Task: estimate the TASK result for orthorhombic GeBi2SeTe3 (Imm2) (remark: doubtful: the gap is so narrow that the bands may be crossed or inverted).
Answer: calculated minimum direct band gap 0.089 eV

Task: estimate the RPBE result for trigonal Mg2ZnO3 (P-3m1).
Answer: calculated minimum direct band gap 2.887 eV

Task: estimate the DFT-PBE result for monoclinic Hf2SiN4 (Cc).
Answer: direction-averaged hole mass m_h (harmonic mean) 2.041 m₀

Task: estimate the r2SCAN+rVV10 result for orthorhombic dipalladium silicide (Pnnm) (under 5 GPa).
Answer: D(E) averaged from about 0.4 eV below to about 0.4 eV above E_F 0.405 states/eV per atom